crystal & space group & case & functional & unit-cell parameter a [Å] & ρ$_{calc}$ [g/cc] & mean nearest-neighbour distance [Å] & avg. NN distance at the H site (12 neighbors) [Å] \\
\hline
H$_{2}$NbSe$_{6}$Ta & Fm$\bar{3}$m & at 4 GPa & r²SCAN & 9.818 & 5.262 & 2.655 & 3.471 \\